Calculated properties

* AgCuCdGeSe4 (I-4, #82), Nd-on-Cd substitution: DD-RSH-CAM (remark: 4f levels left out) transition level ε(0/+) measured from the VBM 1.12 eV, transition level ε(0/+) measured down from the CBM 0.00 eV
* CsTeSe3 (P21/c), Sb on Se's site, site 4e at 0.45 0.2 0.58: DFT-HSE06 transition level ε(0/+) measured from the VBM 0.26 eV, transition level ε(0/+) measured down from the CBM 1.05 eV, transition level ε(-/0) measured from the VBM 0.37 eV, transition level ε(-/0) measured down from the CBM 0.93 eV
* rutile SnO2 (P42/mnm), K on Sn's site: DFT-HSE06 (remark: further charges may be stable) transition level ε(-/0) measured from the VBM 1.05 eV, transition level ε(-/0) measured down from the CBM 1.79 eV, transition level ε(2-/-) measured from the VBM 1.61 eV, transition level ε(2-/-) measured down from the CBM 1.23 eV, transition level ε(3-/2-) measured from the VBM 1.76 eV, transition level ε(3-/2-) measured down from the CBM 1.08 eV
* MgSiO3 (Pbca), N on O's site, site 8c at 0.17 0.2 0.72: DFT-HSE06 (remark: further charges may be stable) transition level ε(-/0) measured from the VBM 2.70 eV, transition level ε(-/0) measured down from the CBM 4.06 eV